At the HSE level, interstitial N next to interstitial O in diamond cubic Si in Fd-3m (charge 0, spin 1/2, about Cs symmetry, nucleus: Si with 4 Si at 2.36 to 2.43 Å, 5.63 Å from the atom with the most spin) (remark: this charge is never the stable one) shows a site spin magnetisation (Voronoi-cell integration) of 0.053 electrons, an integrated s spin density inside the atomic PAW sphere of 0.010 electrons and a p-orbital spin population in the atom's PAW sphere of 0.018 electrons.